DFT results

HSE06 gives Sc2HfNbGe2 in P-4m2 (on the lattice of Sc2TiNbGe2) a DOS within ~0.2 eV of EF of 0.534 states/eV per atom.

MACE-MPA-0 (machine-learned potential) predicts that Al2AsSb in I-42d has a bulk modulus of 61 GPa.

r2SCAN predicts that K2MgH3F in Immm, no. 71 (-1% biaxial strain in the (001) plane) has a strain energy of 0.738 meV atom⁻¹ and an average of the two in-plane principal stresses (tension taken as positive) of -0.779 GPa.

HSE06 predicts that Ag2MgGeSeTe3 in Cm, no. 8 has a cell volume per atom of 31 Å³ per atom.

SevenNet-l3i5+D3(BJ) (machine-learned potential) predicts that Bi2SeSTe in Cm, no. 8 has a cell volume per atom of 29 Å³ per atom.

PBEsol gives BaNi2Cd in R-3m, no. 166 (on the lattice of BaRh2Cd) a softest optical mode frequency at q = 0 (negative if unstable) of 44.12 cm^-1.

HSE06 gives HfTiN in P3m1 a DOS within ~0.2 eV of EF of 0.591 states/eV per atom and a mean carrier speed at the Fermi energy of 3.454 10⁵ m/s.

LDA gives NiCo2SiGe in P-6m2, no. 187 (at 3 GPa) a DOS within ~0.2 eV of EF of 0.837 states/eV per atom.

r2SCAN gives Zr5VC6 in P-3m1 (on the lattice of Ta5VC6) a ρ(300 K) of 53 micro-ohm cm.

HSE06 predicts that PbHgS2 in P3m1, no. 156 has a computed VBM–CBM gap of 1.3 eV.

LAK predicts that Pt4GaSn in P4/mmm, no. 123 has a cell volume per atom of 19 Å³ per atom.

PBEsol gives SrLi4P2 in R-3m, no. 166 (remark: without LO-TO splitting) a top zone-centre optical mode of 457 cm^-1.

r2SCAN+D3(BJ)-ATM gives ZnV2O6 (zinc metavanadate) in Amm2, no. 38 a formation energy per atom of -2.2 eV/atom.

GW (G₀W₀@r2SCAN) gives RbCsAu4P2 in I-4m2, no. 119 a computed minimum direct energy gap of 1.398 eV.

PBEsol predicts that Sc3Co6ZnIn2 in C2/m (remark: without LO-TO splitting) has a top zone-centre optical mode of 281 cm^-1.

WC gives TiPtSi in F-43m, no. 216 (at 8 GPa) a computed minimum direct energy gap of 1.802 eV.